{"formula": "niobium tin telluride (Nb12Sn3Te)", "sg": "Pmmm, orthorhombic", "xc": "r2SCAN meta-GGA", "occupation n_5s per Te atom": 1.5, "centroid of the occupied Te 5s PDOS (EF = 0) [eV]": -13.24, "occupation n_5p per Te atom": 3.9, "centroid of the occupied Te 5p PDOS (EF = 0) [eV]": -5.44}
{"formula": "K3Ce2ThSe6", "sg": "C2/m", "xc": "r2SCAN+rVV10", "occupation n_3p per K atom": 6.0, "centroid of the occupied K 3p PDOS (EF = 0) [eV]": -15.47, "occupation n_5d per Ce atom": 1.8, "occupation n_4f per Ce atom": 1.3, "centroid of the occupied Ce 4f PDOS (EF = 0) [eV]": -0.89, "occupation n_6d per Th atom": 2.4}
{"formula": "Ca4RhP", "sg": "P4/mmm", "xc": "r2SCAN meta-GGA", "occupation n_4d per Rh atom": 9.1, "centroid of the occupied Rh 4d PDOS (EF = 0) [eV]": -1.86, "occupation n_3p per P atom": 5.0, "centroid of the occupied P 3p PDOS (EF = 0) [eV]": -2.82}
{"formula": "intermetallic Hf2Mn3Al", "sg": "R-3m, rhombohedral", "xc": "r2SCAN meta-GGA", "occupation n_5d per Hf atom": 3.2, "centroid of the occupied Hf 5d PDOS (EF = 0) [eV]": -1.72, "occupation n_3d per Mn atom": 5.6, "centroid of the occupied Mn 3d PDOS (EF = 0) [eV]": -2.73, "occupation n_3p per Al atom": 2.7, "centroid of the occupied Al 3p PDOS (EF = 0) [eV]": -3.03}
{"formula": "silver aluminum selenide (AgAl4Se7)", "sg": "Pmn21, orthorhombic", "xc": "r2SCAN+rVV10", "occupation n_4d per Ag atom": 9.8, "normalized first moment of the occupied Ag 4d projected density of states about the VBM [eV]": -3.00, "occupation n_3p per Al atom": 1.7, "occupation n_4p per Se atom": 4.6, "normalized first moment of the occupied Se 4p projected density of states about the VBM [eV]": -2.35}
{"formula": "intermetallic SrPtZnGa", "sg": "R3m, rhombohedral", "xc": "r2SCAN meta-GGA", "occupation n_5d per Pt atom": 9.2, "centroid of the occupied Pt 5d PDOS (EF = 0) [eV]": -3.53, "occupation n_3d per Zn atom": 10, "centroid of the occupied Zn 3d PDOS (EF = 0) [eV]": -7.57, "occupation n_4s per Ga atom": 1.4, "centroid of the occupied Ga 4s PDOS (EF = 0) [eV]": -6.91}
{"formula": "La4GaSeS2", "sg": "P2/m, monoclinic", "xc": "r2SCAN+rVV10", "occupation n_4p per Ga atom": 2.1, "centroid of the occupied Ga 4p PDOS (EF = 0) [eV]": -0.83, "occupation n_4p per Se atom": 4.5, "centroid of the occupied Se 4p PDOS (EF = 0) [eV]": -4.05, "occupation n_3p per S atom": 4.5, "centroid of the occupied S 3p PDOS (EF = 0) [eV]": -4.41}
{"formula": "lead yttrium tin sulfide (Pb3Y2Sn3S12)", "sg": "Pmc21, orthorhombic", "xc": "r2SCAN meta-GGA", "occupation n_6s per Pb atom": 2.0, "normalized first moment of the occupied Pb 6s projected density of states about the VBM [eV]": -6.76, "occupation n_6p per Pb atom": 1.4, "occupation n_4d per Y atom": 1.7, "occupation n_5s per Sn atom": 1.2, "normalized first moment of the occupied Sn 5s projected density of states about the VBM [eV]": -7.95}
{"formula": "C8H5NO2", "sg": "P-1, triclinic", "xc": "r2SCAN+rVV10", "occupation n_2p per C atom": 2.6, "normalized first moment of the occupied C 2p projected density of states about the VBM [eV]": -5.13, "occupation n_1s per H atom": 0.6, "normalized first moment of the occupied H 1s projected density of states about the VBM [eV]": -5.74, "occupation n_2p per O atom": 4.6, "normalized first moment of the occupied O 2p projected density of states about the VBM [eV]": -4.03}
{"formula": "intermetallic Ru2InSn", "sg": "Fm-3m, cubic", "xc": "r2SCAN meta-GGA", "occupation n_4d per Ru atom": 7.6, "centroid of the occupied Ru 4d PDOS (EF = 0) [eV]": -1.91, "occupation n_5s per In atom": 1.0, "centroid of the occupied In 5s PDOS (EF = 0) [eV]": -6.77, "occupation n_5p per In atom": 2.0, "centroid of the occupied In 5p PDOS (EF = 0) [eV]": -4.07}
{"formula": "C25H20N2O8", "sg": "P1, triclinic", "xc": "r2SCAN+rVV10", "occupation n_2p per C atom": 2.7, "normalized first moment of the occupied C 2p projected density of states about the VBM [eV]": -4.75, "occupation n_1s per H atom": 0.7, "normalized first moment of the occupied H 1s projected density of states about the VBM [eV]": -5.43, "occupation n_2p per O atom": 4.4, "normalized first moment of the occupied O 2p projected density of states about the VBM [eV]": -3.93}
{"formula": "rubidium thallium calcium iodide (RbTlCaI4)", "sg": "I4mm, tetragonal", "xc": "r2SCAN+rVV10", "occupation n_4p per Rb atom": 6.0, "normalized first moment of the occupied Rb 4p projected density of states about the VBM [eV]": -10.11, "occupation n_6s per Tl atom": 2.0, "normalized first moment of the occupied Tl 6s projected density of states about the VBM [eV]": -4.23, "occupation n_6p per Tl atom": 0.8, "occupation n_5p per I atom": 5.6}
{"formula": "strontium magnesium silicide (SrMg3Si3)", "sg": "Cmcm, orthorhombic", "xc": "r2SCAN meta-GGA", "occupation n_3p per Si atom": 4.0, "centroid of the occupied Si 3p PDOS (EF = 0) [eV]": -3.04}
{"formula": "C30H28Cl2N4O2Pt", "sg": "P-1", "xc": "r2SCAN+rVV10", "occupation n_2p per C atom": 2.8, "normalized first moment of the occupied C 2p projected density of states about the VBM [eV]": -5.10, "occupation n_2p per O atom": 4.2, "normalized first moment of the occupied O 2p projected density of states about the VBM [eV]": -5.70, "occupation n_3p per Cl atom": 5.5, "normalized first moment of the occupied Cl 3p projected density of states about the VBM [eV]": -2.10}
{"formula": "C16H13BrO2", "sg": "P21, monoclinic", "xc": "r2SCAN+rVV10", "occupation n_2p per C atom": 2.8, "normalized first moment of the occupied C 2p projected density of states about the VBM [eV]": -5.24, "occupation n_1s per H atom": 0.7, "normalized first moment of the occupied H 1s projected density of states about the VBM [eV]": -6.07, "occupation n_2p per O atom": 4.4, "normalized first moment of the occupied O 2p projected density of states about the VBM [eV]": -4.19}
{"formula": "palladium telluride (PdTe2)", "sg": "Cmce, orthorhombic", "xc": "r2SCAN+rVV10", "occupation n_4d per Pd atom": 9.1, "centroid of the occupied Pd 4d PDOS (EF = 0) [eV]": -3.96, "occupation n_5s per Te atom": 1.9, "centroid of the occupied Te 5s PDOS (EF = 0) [eV]": -11.72, "occupation n_5p per Te atom": 4.1, "centroid of the occupied Te 5p PDOS (EF = 0) [eV]": -3.41}